LDA run on (11-20) intermetallic FeCo3Pd2 surface [P3m1], 3.9 Å slab (remark: doubtful) finished: spin polarisation near the Fermi level = -71.91 %
PBEsol run on intermetallic HfCoPdIn [F-43m], copper on the palladium site, 1-in-8 replacement (remark: doubtful: the average over energy may be far from the value at the Fermi level itself, and can even change the other way) finished: spin polarisation near the Fermi level = -7.35 %
r2SCAN run on intermetallic Rh2Pt7 [P-31m], nickel on the platinum site (next to 6 Pt and 6 Rh), 1-in-21 replacement finished: spin polarisation near the Fermi level = -7.71 %, largest spin moment on one atom = 1.207 μB
PBEsol run on (0 0 1) intermetallic Fe4Pd4Ni surface [I4/mmm], 7.2 Å slab (remark: doubtful) finished: spin polarisation near the Fermi level = -63.98 %
MS0 run on Ca6FeN5 (calcium iron nitride) [P6_3/mcm], neutral iron-on-calcium antisite, 24-atom supercell finished: spin polarisation near the Fermi level = 88.98 %, net spin moment of the cell = 10 μB, largest spin moment on one atom = 3.257 μB
HSE06 run on (0 1 0) intermetallic CoCu2Al4 surface [Cm], 4.1 Å slab (remark: doubtful) finished: spin polarisation near the Fermi level = 29.54 %
r2SCAN run on (1 0 0) intermetallic RuCo2CuAl4 surface [I4/mmm], 3.9 Å slab finished: spin polarisation near the Fermi level = 20.86 %, largest spin moment on one atom = 1.670 μB
HISS run on intermetallic Mg2MnAu9 [P4/mmm], neutral magnesium-on-gold antisite (site 1 of 4), 24-atom supercell finished: spin polarisation near the Fermi level = -9.31 %, net spin moment of the cell = 9.645 μB, largest spin moment on one atom = 4.655 μB
PBEsol run on (1 0 1) intermetallic Ru2CoAl3 surface [P4/mmm], 8.4 Å slab finished: spin polarisation near the Fermi level = -10.61 %, largest spin moment on one atom = 0.429 μB
HSE06 run on TbB12 [Fm-3m], (001) surface, 7.4 Å film (remark: doubtful: differences from other cells or methods may come from unequal k-meshes, smearings or other settings) finished: spin polarisation near the Fermi level = 29.66 %
PBEsol run on (11-20) intermetallic Co3NiCu3 surface [R3m], 4.9 Å slab (remark: doubtful) finished: spin polarisation near the Fermi level = -63.21 %
PBEsol run on B2 CoFe [Pm-3m] finished: spin polarisation near the Fermi level = -64.38 %, largest spin moment on one atom = 2.761 μB [expt.: ordered moment = 2.9 μB (for Fe)]